Task: estimate the r2SCAN meta-GGA result for Ga [R-3m].
Answer: electronic density of states near the Fermi level (within about 0.4 eV) 0.230 states/eV per atom

Q: What does DFT (PBE) give for hexagonal ordered Ta$_{0.5}$Nb$_{0.5}$N [P-6, #174] (under uniaxial strain of +1% in the [0001] direction)?
A: The electronic density of states near the Fermi level (within about 0.4 eV) is 0.139 states/eV per atom, the strain energy per atom is 2.068 meV/atom and the applied uniaxial stress (σ > 0 for tension) is 5.408 GPa.

Q: What does r2SCAN meta-GGA give for CoPt4Pd3Si8 [Pm] (+3.6% uniaxial strain along [100])?
A: The electronic density of states near the Fermi level (within about 0.4 eV) is 0.251 states/eV per atom, the strain energy per atom is 10.61 meV/atom and the applied uniaxial stress (σ > 0 for tension) is 6.322 GPa.

Q: What does SCAN give for RuCuAl2 [Cmmm]?
A: The electronic density of states near the Fermi level (within about 0.4 eV) is 0.290 states/eV per atom.